Simulation summary

RaRhAl4 intermetallic (Pmma) (face: (0 0 1)) was studied in DFT (r2SCAN), where its surface energy γ of the (001) face with its energetically favored termination equals 0.24 J/m^2 and its WF of the (001) termination with the lowest surface energy equals 2.27 eV. Ga2SiTe (P-4m2) (face: (0 0 1)) was studied in r2SCAN+rVV10, where its surface energy γ of the (001) face with its energetically favored termination equals 0.69 J/m^2. RaAl3Si (radium aluminum silicide) (P4/nmm) (face: (0 0 1)) was studied in DFT (r2SCAN), where its surface energy γ of the (001) face with its energetically favored termination equals 0.35 J/m^2 and its WF of the (001) termination with the lowest surface energy equals 1.86 eV. Within r2SCAN+rVV10, Ba2ZnSi3 (barium zinc silicide) (P6/mmm) (face: (0 0 1)) is found to have a surface energy γ of the (001) face with its energetically favored termination of 0.91 J/m^2 and a WF of the (001) termination with the lowest surface energy of 3.05 eV.